crystal  symmetry  method  r2SCAN band gap without spin-orbit coupling [eV]
Ga₃AsTeSe₂  Cm  r2SCAN meta-GGA  0.47